Simulation summary

Compound  Space group  Method  Result
rhombohedral Na<sub>3</sub>Pu<sub>3</sub>SnSe<sub>8</sub>  R-3m  r2SCAN+rVV10  Se 4p orbital occupancy per atom 4.6; centre of gravity of the occupied Se 4p states with respect to the Fermi energy -2.57 eV
tetragonal HgSe  P4<sub>2</sub>/mnm  r2SCAN+rVV10  real part of the dielectric function at 633 nm 9.3; ε″(633 nm) 4.0
orthorhombic C<sub>12</sub>H<sub>6</sub>N<sub>2</sub>O<sub>4</sub>Pb  Pmn2<sub>1</sub>  r2SCAN+SOC  valence-band spin-splitting energy 0.00 meV; conduction band spin-splitting energy 0.00 meV
EuNiGeH2  P63/mmc  hybrid DFT (HSE06)  calculated band-gap energy 0.00 eV